{"compound": "HfV2WO10", "space_group": "P4", "method": "PBEsol", "median ħω of optical transitions [eV]": 5.235}